We ran SevenNet-0 (machine-learned potential) on 9R-BaGeO₃ in R3̄m, No. 166 and found that its c44 is 38.96 GPa, its highest zone-center phonon frequency of the computed cell is 642.5 cm-1, its Hill-averaged Poisson ratio is 0.274, its longitudinal sound velocity vl (polycrystalline) is 5.306 km/s, its polycrystalline shear wave velocity is 2.960 km/s and its θD^el is 410.2 K.
When Cu₂SnBi in P3̄m1, No. 164 is calculated with MACE-MPA-0 (machine-learned potential), the c44 is 28.41 GPa, the Hill-averaged Poisson ratio is 0.352, the longitudinal sound velocity vl (polycrystalline) is 3.177 km/s, the polycrystalline shear wave velocity is 1.520 km/s and the θD^el is 185.6 K.
When Y₂VAsO₈ in I4̄m2, No. 119 is calculated with r2SCAN meta-GGA, the c44 is 57.66 GPa, the Hill-averaged Poisson ratio is 0.323, the longitudinal sound velocity vl (polycrystalline) is 6.921 km/s, the polycrystalline shear wave velocity is 3.537 km/s and the θD^el is 498.5 K.
We ran PET-OMAD-S (machine-learned potential) on BaCa₄Zn in P4/mmm, No. 123 and found that its c44 is 13.32 GPa, its Hill-averaged Poisson ratio is 0.245, its longitudinal sound velocity vl (polycrystalline) is 3.480 km/s, its polycrystalline shear wave velocity is 2.023 km/s and its θD^el is 200.5 K.
We ran MACE-MPA-0 (machine-learned potential) on BaVNiP₂ in I4̄m2, No. 119 and found that its c44 is 42.33 GPa, its Hill-averaged Poisson ratio is 0.264, its longitudinal sound velocity vl (polycrystalline) is 5.038 km/s, its polycrystalline shear wave velocity is 2.853 km/s and its θD^el is 350.1 K.
We ran SevenNet-l3i5 (machine-learned potential) on RbLi₂AcBi₂ in C2/m, No. 12 and found that its c44 is 5.25 GPa, its Hill-averaged Poisson ratio is 0.334, its longitudinal sound velocity vl (polycrystalline) is 1.871 km/s, its polycrystalline shear wave velocity is 0.934 km/s and its θD^el is 94.73 K.
When Fe₅Co₃Pt₂ in P4/mmm, No. 123 is calculated with SevenNet-l3i5 (machine-learned potential), the c44 is 90.68 GPa, the Hill-averaged Poisson ratio is 0.336, the longitudinal sound velocity vl (polycrystalline) is 3.761 km/s, the polycrystalline shear wave velocity is 1.868 km/s and the θD^el is 271.0 K.
When TaPtAl in F4̄3m, No. 216 is calculated with DFT (PBEsol), the c44 is 100.6 GPa, the Hill-averaged Poisson ratio is 0.306, the longitudinal sound velocity vl (polycrystalline) is 4.940 km/s, the polycrystalline shear wave velocity is 2.609 km/s and the θD^el is 330.7 K.
When MoFe2Pt3 in P4/mmm is calculated with EAM (force field), the c44 is 73.13 GPa, the Hill-averaged Poisson ratio is 0.387, the longitudinal sound velocity vl (polycrystalline) is 4.107 km/s, the polycrystalline shear wave velocity is 1.767 km/s and the θD^el is 247.8 K.
We ran EAM (force field) on Ti₃WCo₂ in P4/mmm, No. 123 and found that its c44 is 93.97 GPa, its Hill-averaged Poisson ratio is 0.339, its longitudinal sound velocity vl (polycrystalline) is 5.268 km/s, its polycrystalline shear wave velocity is 2.600 km/s and its θD^el is 351.0 K.
We ran SevenNet-0 (machine-learned potential) on Ag₃Cu in P4/nmm, No. 129 and found that its c44 is 24.98 GPa, its Hill-averaged Poisson ratio is 0.413, its longitudinal sound velocity vl (polycrystalline) is 3.473 km/s, its polycrystalline shear wave velocity is 1.337 km/s and its θD^el is 177.2 K.
We ran PET-MAD-S 1.6 (machine-learned potential) on RbNaCd₂Bi₂ in P4mm, No. 99 and found that its c44 is 6.71 GPa, its Hill-averaged Poisson ratio is 0.284, its longitudinal sound velocity vl (polycrystalline) is 2.247 km/s, its polycrystalline shear wave velocity is 1.235 km/s and its θD^el is 126.5 K.
When Ba₅AuAg₄ in P4/mmm, No. 123 is calculated with PET-MAD-S 1.6 (machine-learned potential), the c44 is 12.60 GPa, the Hill-averaged Poisson ratio is 0.327, the longitudinal sound velocity vl (polycrystalline) is 2.713 km/s, the polycrystalline shear wave velocity is 1.376 km/s and the θD^el is 143.3 K.
We ran MACE-MPA-0 (machine-learned potential) on TiPtIn in P-62m and found that its c44 is 48.58 GPa, its highest zone-center phonon frequency of the computed cell is 217.0 cm-1, its Hill-averaged Poisson ratio is 0.369, its longitudinal sound velocity vl (polycrystalline) is 4.214 km/s, its polycrystalline shear wave velocity is 1.920 km/s and its θD^el is 246.1 K.
When MgVGe in P4/nmm, No. 129 is calculated with MACE-MPA-0 (machine-learned potential), the c44 is 36.41 GPa, the Hill-averaged Poisson ratio is 0.331, the longitudinal sound velocity vl (polycrystalline) is 4.855 km/s, the polycrystalline shear wave velocity is 2.439 km/s and the θD^el is 317.7 K.
We ran PET-OMat-S (machine-learned potential) on PbMn2Cl6 in P-31m and found that its c44 is 15.42 GPa, its Hill-averaged Poisson ratio is 0.337, its longitudinal sound velocity vl (polycrystalline) is 3.702 km/s, its polycrystalline shear wave velocity is 1.837 km/s and its θD^el is 206.5 K.
We ran PET-MAD-S 1.6 (machine-learned potential) on KHBr₂ in I4/mcm, No. 140 and found that its c44 is 5.94 GPa, its Hill-averaged Poisson ratio is 0.256, its longitudinal sound velocity vl (polycrystalline) is 2.845 km/s, its polycrystalline shear wave velocity is 1.631 km/s and its θD^el is 178.2 K.
When Al₂GeS in I4̄2d, No. 122 is calculated with PET-OMat-S (machine-learned potential), the c44 is 42.93 GPa, the Hill-averaged Poisson ratio is 0.265, the longitudinal sound velocity vl (polycrystalline) is 6.002 km/s, the polycrystalline shear wave velocity is 3.392 km/s and the θD^el is 398.6 K.
We ran PET-OMat-S (machine-learned potential) on Ni₅Zn₂As in I4/mmm, No. 139 and found that its c44 is 81.30 GPa, its Hill-averaged Poisson ratio is 0.335, its longitudinal sound velocity vl (polycrystalline) is 5.243 km/s, its polycrystalline shear wave velocity is 2.613 km/s and its θD^el is 383.9 K.
When ordered Ta₂W₂.₅Mo₀.₅ in P4/mmm, No. 123 is calculated with PET-MAD-S 1.6 (machine-learned potential), the c44 is 74.23 GPa, the Hill-averaged Poisson ratio is 0.337, the longitudinal sound velocity vl (polycrystalline) is 4.054 km/s, the polycrystalline shear wave velocity is 2.011 km/s and the θD^el is 263.3 K.
When Pd₇Cu₄Ga in P3̄m1, No. 164 is calculated with PET-OMAD-S (machine-learned potential), the c44 is 34.79 GPa, the Hill-averaged Poisson ratio is 0.408, the longitudinal sound velocity vl (polycrystalline) is 4.454 km/s, the polycrystalline shear wave velocity is 1.754 km/s and the θD^el is 248.9 K.
When Hf₂ZrSiC₄ in P3m1, No. 156 is calculated with PET-OMat-S (machine-learned potential), the c44 is 49.30 GPa, the Hill-averaged Poisson ratio is 0.362, the longitudinal sound velocity vl (polycrystalline) is 5.375 km/s, the polycrystalline shear wave velocity is 2.501 km/s and the θD^el is 341.8 K.
When MgHfSb in P4/nmm, No. 129 is calculated with PET-MAD-S 1.6 (machine-learned potential), the c44 is 33.78 GPa, the Hill-averaged Poisson ratio is 0.263, the longitudinal sound velocity vl (polycrystalline) is 3.960 km/s, the polycrystalline shear wave velocity is 2.246 km/s and the θD^el is 262.7 K.
When Co₄Cu₃ in R3̄m, No. 166 is calculated with PET-OMat-S (machine-learned potential), the c44 is 59.04 GPa, the Hill-averaged Poisson ratio is 0.313, the longitudinal sound velocity vl (polycrystalline) is 5.441 km/s, the polycrystalline shear wave velocity is 2.838 km/s and the θD^el is 421.9 K.